CdAl₄Sb₄S (No. 160) / a calculation of effective masses (r²SCAN on HSE06's structure, without spin-orbit coupling) / average effective mass of holes: 0.58 m_e / lowest hole effective mass in any crystal direction: 0.39 m_e / mh* along the heaviest direction: 7.82 m_e / DOS effective mass md* for holes: 1.27 m_e / splitting between the top two valence bands at the VBM: 0.00 eV / smallest energy separation to the next band among states near the valence band maximum: 0.00 eV